Computed values

## CoNi$_{2}$Cu [No. 225]
DFT-r2SCAN results
highest magnetic moment on any atom: 2.13 Bohr magnetons
saturation magnetic polarisation J$_{s}$: 0.83 T
magnitude of the spin polarization at the Fermi level: 66 %
energetic preference for ferromagnetism over the lowest-lying alternative ordering: 35 meV per magnetic atom

## ordered In$_{0.5}$Ga$_{0.5}$VO$_{3}$ [No. 13]
r2SCAN+U results
highest magnetic moment on any atom: 1.52 Bohr magnetons
saturation magnetic polarisation J$_{s}$: 0.00 T
energetic preference for ferromagnetism over the lowest-lying alternative ordering: -23 meV per magnetic atom

## CoSc2ZrO6 [Pcca]
r2SCAN+U results
remark: the magnetic order is undecided
highest magnetic moment on any atom: 2.63 Bohr magnetons
saturation magnetic polarisation J$_{s}$: 0.00 T
energetic preference for ferromagnetism over the lowest-lying alternative ordering: -1 meV per magnetic atom

## NaCo9Si4 [I4/mcm]
DFT-r2SCAN results
highest magnetic moment on any atom: 1.64 Bohr magnetons
saturation magnetic polarisation J$_{s}$: 0.63 T
magnitude of the spin polarization at the Fermi level: 25 %
energetic preference for ferromagnetism over the lowest-lying alternative ordering: 12 meV per magnetic atom

## FeMoO3 [R-3, no. 148]
r2SCAN+U results
highest magnetic moment on any atom: 3.90 Bohr magnetons
saturation magnetic polarisation J$_{s}$: 0.00 T
energetic preference for ferromagnetism over the lowest-lying alternative ordering: -289 meV per magnetic atom

## CsBeVS$_{3}$ [No. 160]
DFT-r2SCAN results
remark: the magnetic order is undecided
highest magnetic moment on any atom: 1.79 Bohr magnetons
saturation magnetic polarisation J$_{s}$: 0.19 T
magnitude of the spin polarization at the Fermi level: 100 %

## ordered Ti$_{3}$Cr$_{3}$Ge$_{1.5}$Si$_{0.5}$Sb [No. 11]
DFT-r2SCAN results
highest magnetic moment on any atom: 3.07 Bohr magnetons
saturation magnetic polarisation J$_{s}$: 0.00 T
magnitude of the spin polarization at the Fermi level: 0.00 %
energetic preference for ferromagnetism over the lowest-lying alternative ordering: -199 meV per magnetic atom

## Ni$_{2}$MoO$_{6}$ [No. 136]
r2SCAN+U results
highest magnetic moment on any atom: 1.10 Bohr magnetons
saturation magnetic polarisation J$_{s}$: 0.00 T
energetic preference for ferromagnetism over the lowest-lying alternative ordering: -9 meV per magnetic atom

## LuCu$_{3}$O$_{4}$ [No. 223]
r2SCAN+U results
remark: the magnetic order is undecided
highest magnetic moment on any atom: 0.43 Bohr magnetons
saturation magnetic polarisation J$_{s}$: 0.27 T
magnitude of the spin polarization at the Fermi level: 100 %
energetic preference for ferromagnetism over the lowest-lying alternative ordering: 0.0 meV per magnetic atom

## PdRu$_{2}$O$_{4}$ [No. 31]
DFT-r2SCAN results
highest magnetic moment on any atom: 0.93 Bohr magnetons
saturation magnetic polarisation J$_{s}$: 0.03 T
magnitude of the spin polarization at the Fermi level: 4 %

## Sc2B [P-3m1]
DFT-r2SCAN results
remark: the magnetic order is undecided
highest magnetic moment on any atom: 0.45 Bohr magnetons
saturation magnetic polarisation J$_{s}$: 0.00 T
magnitude of the spin polarization at the Fermi level: 0.00 %
energetic preference for ferromagnetism over the lowest-lying alternative ordering: -3 meV per magnetic atom

## YCoTiI$_{7}$ [No. 12]
r2SCAN+U+rVV10 results
highest magnetic moment on any atom: 2.63 Bohr magnetons
saturation magnetic polarisation J$_{s}$: 0.00 T
energetic preference for ferromagnetism over the lowest-lying alternative ordering: -10 meV per magnetic atom

## Ti$_{2}$TaVN$_{6}$ [No. 115]
DFT-r2SCAN results
highest magnetic moment on any atom: 1.42 Bohr magnetons
saturation magnetic polarisation J$_{s}$: 0.00 T
magnitude of the spin polarization at the Fermi level: 0.00 %
energetic preference for ferromagnetism over the lowest-lying alternative ordering: -100 meV per magnetic atom

## Mn$_{2}$Zn$_{3}$Sb$_{4}$ [No. 8]
r2SCAN+rVV10 results
highest magnetic moment on any atom: 4.22 Bohr magnetons
magnitude of the spin polarization at the Fermi level: 5 %

## HoMnFeGaC [C2/m]
DFT-r2SCAN results
remark: 4f moments left out
highest magnetic moment on any atom: 2.64 Bohr magnetons
saturation magnetic polarisation J$_{s}$: 0.00 T
magnitude of the spin polarization at the Fermi level: 0.00 %
energetic preference for ferromagnetism over the lowest-lying alternative ordering: -117 meV per magnetic atom

## ScTi$_{2}$Mn [No. 71]
DFT-r2SCAN results
highest magnetic moment on any atom: 3.65 Bohr magnetons
saturation magnetic polarisation J$_{s}$: 0.03 T
magnitude of the spin polarization at the Fermi level: 10 %
energetic preference for ferromagnetism over the lowest-lying alternative ordering: 56 meV per magnetic atom

## Mg2V3O8 [P63mc]
DFT-HSE06 results
remark: the magnetic order is undecided
highest magnetic moment on any atom: 0.79 Bohr magnetons
saturation magnetic polarisation J$_{s}$: 0.26 T
energetic preference for ferromagnetism over the lowest-lying alternative ordering: 0.0 meV per magnetic atom

## CoRh3O6 [C2]
r2SCAN+U results
highest magnetic moment on any atom: 2.48 Bohr magnetons
saturation magnetic polarisation J$_{s}$: 0.22 T
magnitude of the spin polarization at the Fermi level: 87 %
energetic preference for ferromagnetism over the lowest-lying alternative ordering: 16 meV per magnetic atom

## ZrNbCo$_{4}$Sn$_{2}$ [No. 123]
r2SCAN+rVV10 results
highest magnetic moment on any atom: 1.37 Bohr magnetons
saturation magnetic polarisation J$_{s}$: 0.49 T
magnitude of the spin polarization at the Fermi level: 100 %
energetic preference for ferromagnetism over the lowest-lying alternative ordering: 146 meV per magnetic atom

## Cu$_{2}$Ga$_{2}$O$_{5}$ [No. 2]
DFT-r2SCAN results
highest magnetic moment on any atom: 0.60 Bohr magnetons
saturation magnetic polarisation J$_{s}$: 0.00 T
energetic preference for ferromagnetism over the lowest-lying alternative ordering: -66 meV per magnetic atom

## CaFe(CO$_{3}$)$_{2}$ [No. 2]
r2SCAN+U results
highest magnetic moment on any atom: 3.49 Bohr magnetons
saturation magnetic polarisation J$_{s}$: 0.00 T
energetic preference for ferromagnetism over the lowest-lying alternative ordering: -2 meV per magnetic atom

## Mn$_{8}$Cu$_{3}$Ga$_{5}$ [No. 123]
DFT-r2SCAN results
highest magnetic moment on any atom: 3.60 Bohr magnetons
saturation magnetic polarisation J$_{s}$: 0.00 T
magnitude of the spin polarization at the Fermi level: 0.00 %
energetic preference for ferromagnetism over the lowest-lying alternative ordering: -50 meV per magnetic atom

## Fe9Rh4Pd3 [Pm-3m]
DFT-r2SCAN results
highest magnetic moment on any atom: 3.33 Bohr magnetons
saturation magnetic polarisation J$_{s}$: 1.82 T
magnitude of the spin polarization at the Fermi level: 78 %
energetic preference for ferromagnetism over the lowest-lying alternative ordering: 15 meV per magnetic atom

## AgFeO(SeO$_{3}$) [No. 19]
r2SCAN+U+rVV10 results
highest magnetic moment on any atom: 3.90 Bohr magnetons
saturation magnetic polarisation J$_{s}$: 0.00 T
energetic preference for ferromagnetism over the lowest-lying alternative ordering: -108 meV per magnetic atom